Simulation summary

compound & symmetry & functional & energy of mixing from CdSnAs2 and CdGeAs2 in the I-42d structure [meV/atom] \\
\hline
Cd2SnGeAs4 & C2 & r²SCAN & 3.384 \\